DFT results

r²SCAN+rVV10 predicts that a short-circuited W(110)/wurtzite Al₀.₆₇Sc₀.₃₃N(0001)/W(110) capacitor (8 cation planes thick, ordered alloy with zigzag chains of the rarer cation, bcc W strained to fit the film, abrupt single-domain model, with 1/3 N removed for each outermost cation at its top interface, polarized away from the top interface, at the interface that the polarization points toward) (remark: not checked against measurements) has an areal density of contacts between nitrogen in the film and tungsten in the electrode of 1.2 per nm², a minimum distance between N in the film and W in the electrode of 2.73 Å, an average length of interfacial contacts between N atoms of the film and W atoms of the electrode of 2.73 Å, an areal density of contacts between aluminum in the film and tungsten in the electrode of 20.5 per nm², a minimum distance between Al in the film and W in the electrode of 2.75 Å and an average length of interfacial contacts between Al atoms of the film and W atoms of the electrode of 3.06 Å.